Calculated properties

| compound | symmetry | case | method | remark | energy of formation [eV per atom] |
|---|---|---|---|---|---|
| InAlAsBi | Pmm2, orthorhombic | - | DFT-PBEsol | - | -0.07 |
| CsVI3 | P63/mmc | - | DFT-PBEsol | - | -1.09 |
| Sc2InN3 | Immm, orthorhombic | - | TPSS | doubtful: it includes the strain energy of another functional's geometry | -1.24 |
| Hf2S2TeSe | Cm | 1 + 1 superlattice | rev-vdW-DF2 | - | -1.39 |
| Ga3AlSb2As2 | Pmm2, orthorhombic | 2/2 SL | DFT-PBEsol | - | -0.20 |
| ScTaRu2 | Fm-3m, cubic | - | DFT-PBEsol | - | -0.60 |
| LaYSc2O6 | P-6m2, hexagonal | 2/2 SL | DFT-PBE | - | -3.49 |
| FeCoNi2B4 | Pmm2, orthorhombic | 1/1 SL | DFT-PBE | doubtful: it includes the strain energy of another functional's geometry | -0.27 |
| In2AlGaAsSb3 | Pm | 2 + 2 superlattice | DFT-PBEsol | doubtful: it includes the strain energy of another functional's geometry | -0.12 |
| TaNbW2Ge2Si6 | Pc, monoclinic | 2/2 SL | DFT (LDA) | doubtful: it includes the strain energy of another functional's geometry | -0.39 |
| CoNiAs2 | P-3m1, trigonal | - | DFT-PBEsol | doubtful: it includes the strain energy of another functional's geometry | -0.32 |
| Cs2AgAuO2 | Amm2, orthorhombic | 2/2 SL | DFT (r2SCAN) | - | -0.91 |
| In2IBr | Amm2, orthorhombic | 3/3 SL | DFT (r2SCAN) | - | -0.75 |
| LaYRh2As2 | Pmm2 | 2 + 2 superlattice | PET-OMat-S (machine-learned potential) | - | -1.09 |
| Ti2MoWC2 | P3m1, trigonal | 2/2 SL | BLYP | doubtful: it includes the strain energy of another functional's geometry | -0.50 |
| BaSrHfSnO6 | R-3m, rhombohedral | 2/2 SL | DFT (r2SCAN) | - | -3.12 |